Calculated properties

r²SCAN+rVV10 gives RbAgBrCl (#63) a mean electron effective mass of 0.37 electron masses.

r²SCAN+U predicts that K₂Fe(CO₃)₂ (#12) has a mean electron effective mass of 6.20 electron masses.

r²SCAN+rVV10 predicts that C₂₀H₁₂Cd₃N₁₄S₆ (#2) has a mean electron effective mass of 30.00 electron masses.

r²SCAN+U predicts that Rb₂Ni₃F₈ (#12) has a mean electron effective mass of 20.00 electron masses.

r²SCAN gives Ca₅TiN₄F₂ (#38) a mean electron effective mass of 0.72 electron masses.

r²SCAN+U predicts that Li2MgMnF6 (R3) has a mean electron effective mass of 0.61 electron masses.

r²SCAN gives silver thioarsenate (#218) a mean electron effective mass of 0.24 electron masses.

r²SCAN+U predicts that TaVF₆ (#166) has a mean electron effective mass of 3.30 electron masses.

r²SCAN+rVV10 gives ordered InTe₀.₇₅Se₀.₂₅ (#31) a mean electron effective mass of 0.29 electron masses.

r²SCAN+rVV10 gives RbKSiSe₃ (#12) a mean electron effective mass of 0.88 electron masses.

r²SCAN+U predicts that MgMnGe₂O₆ (#15) has a mean electron effective mass of 0.38 electron masses.

r²SCAN+rVV10 gives NaPuSn2Cl8 (P-1) a mean electron effective mass of 16.00 electron masses.